With LDA, we obtain for an As substitutional on Te in trigonal MoPtSe₃Te in P3m1, No. 156 (1 in 4) a density of states within about 0.4 eV of the Fermi level of 0.501 states/eV per atom.